DFT results

At the DFT (PBE) level, In2AlN3 (space group I-4m2) shows an elastic constant C33 of 192.8 GPa, an elastic constant C44 of 94.04 GPa, a Poisson's ratio (Hill average) of 0.295, a Vickers hardness (empirical estimate) of 10.24 GPa, a longitudinal speed of sound in a polycrystal of 6.297 km/s and a transverse speed of sound in a polycrystal of 3.395 km/s.

According to DFT (PBEsol), BaSrZr2O6 (space group Amm2) (+3.38% shear deformation between [100] and [010]) (remark: doubtful) has a hole mass (harmonic mean over directions) of 1.284 m_e.

At the r2SCAN meta-GGA level, rocksalt YbSe shows a density of states within about 0.2 eV of the Fermi level of 0.629 states/eV per atom and a mean Fermi velocity of 1.244 10⁵ m/s.

At the HSE06@PBE level, Ge3N4 (space group I-43d) shows a theoretical smallest direct gap of 2.885 eV.